Q: What does HSE06 give for Ba2SrCaS4 (barium strontium calcium sulfide) [P2/m, no. 10]?
A: The theoretical density is 3.801 g/cc, the average distance from each atom to its closest neighbor is 3.019 angstrom, the unit-cell parameter a is 7.512 angstrom, the lattice constant b is 4.338 angstrom, the lattice parameter c is 7.540 angstrom and the conventional-cell β is 109.4 deg.

Q: What does rVV10 give for FeNb2Te5S [Cm]?
A: The theoretical density is 6.288 g/cc, the average distance from each atom to its closest neighbor is 2.629 angstrom, the unit-cell parameter a is 14.11 angstrom, the lattice constant b is 3.558 angstrom, the lattice parameter c is 11.19 angstrom and the conventional-cell β is 121.0 deg.

Task: estimate the r2SCAN result for Ca2CuS3 (calcium copper sulfide) [C2/m, no. 12].
Answer: theoretical density 3.162 g/cc, average distance from each atom to its closest neighbor 2.465 angstrom and average nearest-neighbor distance for sulfur atoms 2.287 angstrom

Task: estimate the HSE06 result for CsRbK2Lu4P4O2 [Amm2, no. 38].
Answer: theoretical density 5.329 g/cc, average distance from each atom to its closest neighbor 2.695 angstrom, unit-cell parameter a 6.406 angstrom, lattice constant b 6.407 angstrom, lattice parameter c 17.50 angstrom and Rb–neighbour distance averaged over the 14 closest atoms 3.789 angstrom

Q: What does r2SCAN give for Cu3Au3Ag2In6Sn2 [Fmm2, no. 42]?
A: The theoretical density is 9.999 g/cc, the average distance from each atom to its closest neighbor is 2.736 angstrom, the unit-cell parameter a is 7.145 angstrom, the lattice constant b is 8.694 angstrom, the lattice parameter c is 20.57 angstrom and the Au–neighbour distance averaged over the 9 closest atoms is 2.907 angstrom.

Q: What does r2SCAN give for Li2Cu2In8AsP3S8 [Pm]?
A: The theoretical density is 4.395 g/cc, the average distance from each atom to its closest neighbor is 2.436 angstrom, the unit-cell parameter a is 8.166 angstrom, the lattice constant b is 4.076 angstrom, the lattice parameter c is 16.84 angstrom and the conventional-cell β is 90.01 deg.

Q: What does HSE06 give for MnBe5Te6 [Cm]?
A: The theoretical density is 5.018 g/cc, the average distance from each atom to its closest neighbor is 2.460 angstrom, the unit-cell parameter a is 7.049 angstrom, the lattice constant b is 12.23 angstrom, the lattice parameter c is 7.045 angstrom and the conventional-cell β is 109.5 deg.

Task: estimate the HSE06 result for Mg2Cd2Te3Se [C2].
Answer: theoretical density 4.671 g/cc, average distance from each atom to its closest neighbor 2.693 angstrom, unit-cell parameter a 14.30 angstrom, lattice constant b 6.391 angstrom, lattice parameter c 6.393 angstrom and conventional-cell β 116.5 deg

Task: estimate the r2SCAN result for Sc3HfO6 (scandium hafnium oxide) [P21/m, no. 11].
Answer: theoretical density 6.187 g/cc, average distance from each atom to its closest neighbor 2.106 angstrom, unit-cell parameter a 8.482 angstrom, lattice constant b 3.120 angstrom, lattice parameter c 8.688 angstrom and conventional-cell β 107.1 deg

Q: What does r2SCAN give for Sr4Hf3TiO11 (strontium hafnium titanium oxide) [Pm, no. 6]?
A: The theoretical density is 6.896 g/cc, the average distance from each atom to its closest neighbor is 2.130 angstrom, the unit-cell parameter a is 5.741 angstrom, the lattice constant b is 5.728 angstrom, the lattice parameter c is 8.127 angstrom and the conventional-cell β is 90.57 deg.

Task: estimate the PBEsol result for Ba3FeNb2O9 (barium iron niobium oxide) [P-3m1, no. 164].
Answer: theoretical density 6.609 g/cc, average distance from each atom to its closest neighbor 2.160 angstrom, unit-cell parameter a 5.734 angstrom, lattice parameter c 7.038 angstrom and Nb–neighbour distance averaged over the 6 closest atoms 2.005 angstrom

Q: What does HSE06 give for MgZnHf2N4 [C2]?
A: The theoretical density is 7.606 g/cc, the average distance from each atom to its closest neighbor is 2.058 angstrom, the Zn–neighbour distance averaged over the 4 closest atoms is 2.101 angstrom and the Mg–neighbour distance averaged over the 4 closest atoms is 2.105 angstrom.

Q: What does r2SCAN give for Y3AuZn2Ga3 intermetallic [P-62m, no. 189]?
A: The theoretical density is 7.422 g/cc, the average distance from each atom to its closest neighbor is 2.763 angstrom, the unit-cell parameter a is 6.999 angstrom, the lattice parameter c is 4.239 angstrom and the Ga–neighbour distance averaged over the 12 closest atoms is 3.041 angstrom.

Task: estimate the r2SCAN result for MgCu3O4 (magnesium copper oxide) [Pm-3m, no. 221].
Answer: theoretical density 6.291 g/cc, average distance from each atom to its closest neighbor 2.096 angstrom, unit-cell parameter a 4.191 angstrom, Mg–neighbour distance averaged over the 6 closest atoms 2.096 angstrom and Cu–neighbour distance averaged over the 6 closest atoms 2.096 angstrom

Task: estimate the r2SCAN result for LiMnPt2Sn2 intermetallic [P-4m2, no. 115].
Answer: theoretical density 9.636 g/cc, average distance from each atom to its closest neighbor 2.674 angstrom, Li–neighbour distance averaged over the 4 closest atoms 2.707 angstrom and Mn–neighbour distance averaged over the 4 closest atoms 2.658 angstrom

Task: estimate the PBEsol result for Ba8Cu5AuZn2 intermetallic [Fmm2, no. 42].
Answer: theoretical density 5.631 g/cc, average distance from each atom to its closest neighbor 2.912 angstrom, unit-cell parameter a 9.032 angstrom, lattice constant b 9.096 angstrom, lattice parameter c 25.04 angstrom and Au–neighbour distance averaged over the 2 closest atoms 2.701 angstrom

Task: estimate the r2SCAN result for Ba8Ir4Al3Ga intermetallic [R3m, no. 160].
Answer: theoretical density 5.596 g/cc, average distance from each atom to its closest neighbor 2.943 angstrom, unit-cell parameter a 8.759 angstrom, lattice parameter c 27.04 angstrom, Al–neighbour distance averaged over the 3 closest atoms 2.523 angstrom and Ga–neighbour distance averaged over the 3 closest atoms 2.545 angstrom

Q: What does r2SCAN give for K2AgAuSeS [Cm, no. 8]?
A: The theoretical density is 5.198 g/cc, the average distance from each atom to its closest neighbor is 2.766 angstrom, the unit-cell parameter a is 20.08 angstrom, the lattice constant b is 4.442 angstrom, the lattice parameter c is 7.657 angstrom and the conventional-cell β is 112.4 deg.

Q: What does r2SCAN give for Pt4CoNi3Ga4 intermetallic [P-1, no. 2]?
A: The theoretical density is 13.41 g/cc, the average distance from each atom to its closest neighbor is 2.553 angstrom, the unit-cell parameter a is 4.549 angstrom, the lattice constant b is 6.167 angstrom, the lattice parameter c is 6.486 angstrom and the Ni–neighbour distance averaged over the 12 closest atoms is 2.664 angstrom.

Task: estimate the HSE06 result for Zn8Se4Te3S [R3m, no. 160].
Answer: theoretical density 5.237 g/cc, average distance from each atom to its closest neighbor 2.475 angstrom, unit-cell parameter a 8.253 angstrom, lattice parameter c 20.22 angstrom, Te–neighbour distance averaged over the 4 closest atoms 2.608 angstrom and S–neighbour distance averaged over the 4 closest atoms 2.414 angstrom

Q: What does r2SCAN give for Ta8CoNi3Al12 intermetallic [R-3m, no. 166]?
A: The theoretical density is 9.515 g/cc, the average distance from each atom to its closest neighbor is 2.589 angstrom, the unit-cell parameter a is 10.15 angstrom, the lattice parameter c is 11.78 angstrom, the Ni–neighbour distance averaged over the 6 closest atoms is 2.453 angstrom and the Co–neighbour distance averaged over the 6 closest atoms is 2.440 angstrom.

Task: estimate the PBEsol result for La4CoPd intermetallic [P2/m, no. 10].
Answer: theoretical density 6.898 g/cc, average distance from each atom to its closest neighbor 2.736 angstrom, Pd–neighbour distance averaged over the 6 closest atoms 2.920 angstrom and Co–neighbour distance averaged over the 6 closest atoms 2.750 angstrom

Task: estimate the HSE06 result for Cs4CuAg3O4 (cesium copper silver oxide) [Fmm2, no. 42].
Answer: theoretical density 5.018 g/cc, average distance from each atom to its closest neighbor 2.303 angstrom, unit-cell parameter a 6.207 angstrom, lattice constant b 14.26 angstrom, lattice parameter c 14.70 angstrom and Ag–neighbour distance averaged over the 2 closest atoms 2.058 angstrom

Task: estimate the PBEsol result for ScU3Co6Ge2 (scandium uranium cobalt germanide) [P3m1, no. 156].
Answer: theoretical density 12.51 g/cc, average distance from each atom to its closest neighbor 2.501 angstrom, unit-cell parameter a 5.060 angstrom, lattice parameter c 7.528 angstrom, U–neighbour distance averaged over the 16 closest atoms 2.907 angstrom and Sc–neighbour distance averaged over the 16 closest atoms 2.924 angstrom

Q: What does r2SCAN give for Ni4In2Sn5Bi intermetallic [P-42m, no. 111]?
A: The theoretical density is 8.580 g/cc, the average distance from each atom to its closest neighbor is 2.701 angstrom, the unit-cell parameter a is 6.245 angstrom, the lattice parameter c is 6.287 angstrom, the Sn–neighbour distance averaged over the 4 closest atoms is 2.707 angstrom and the Bi–neighbour distance averaged over the 4 closest atoms is 2.737 angstrom.

Task: estimate the r2SCAN result for BaNiPdP4 [I-4m2].
Answer: theoretical density 5.412 g/cc, average distance from each atom to its closest neighbor 2.399 angstrom, Pd–neighbour distance averaged over the 4 closest atoms 2.346 angstrom and Ni–neighbour distance averaged over the 4 closest atoms 2.240 angstrom

Task: estimate the r2SCAN result for Zr2ZnN [Cmcm].
Answer: theoretical density 6.967 g/cc, average distance from each atom to its closest neighbor 2.331 angstrom, unit-cell parameter a 3.284 angstrom, lattice constant b 17.12 angstrom, lattice parameter c 4.440 angstrom and N–neighbour distance averaged over the 6 closest atoms 2.261 angstrom

Task: estimate the PBEsol result for Ca2MgCoRh intermetallic [C2/c, no. 15].
Answer: theoretical density 4.301 g/cc, average distance from each atom to its closest neighbor 2.690 angstrom, unit-cell parameter a 9.894 angstrom, lattice constant b 5.289 angstrom, lattice parameter c 8.772 angstrom and conventional-cell β 116.4 deg

Task: estimate the r2SCAN result for ZnCuSn2O6 [R3].
Answer: theoretical density 6.740 g/cc, average distance from each atom to its closest neighbor 2.039 angstrom, unit-cell parameter a 5.303 angstrom, lattice parameter c 14.03 angstrom, Zn–neighbour distance averaged over the 6 closest atoms 2.162 angstrom and Cu–neighbour distance averaged over the 6 closest atoms 2.129 angstrom

Q: What does PBEsol give for Zn3Si2GeC3S3 [P31m, no. 157]?
A: The theoretical density is 4.456 g/cc, the average distance from each atom to its closest neighbor is 2.039 angstrom, the unit-cell parameter a is 5.760 angstrom, the lattice parameter c is 5.930 angstrom, the Ge–neighbour distance averaged over the 3 closest atoms is 2.053 angstrom and the Si–neighbour distance averaged over the 3 closest atoms is 1.940 angstrom.

Q: What does r2SCAN give for MgCr5TeSe7 [R3m, no. 160]?
A: The theoretical density is 5.136 g/cc, the average distance from each atom to its closest neighbor is 2.537 angstrom, the unit-cell parameter a is 7.632 angstrom, the lattice parameter c is 18.55 angstrom, the Te–neighbour distance averaged over the 4 closest atoms is 2.709 angstrom and the Se–neighbour distance averaged over the 4 closest atoms is 2.551 angstrom.

Task: estimate the r2SCAN result for RuPN [Pmn21, no. 31].
Answer: theoretical density 7.019 g/cc, average distance from each atom to its closest neighbor 1.824 angstrom, unit-cell parameter a 2.800 angstrom, lattice constant b 4.546 angstrom, lattice parameter c 5.429 angstrom and average nearest-neighbor distance for nitrogen atoms 1.693 angstrom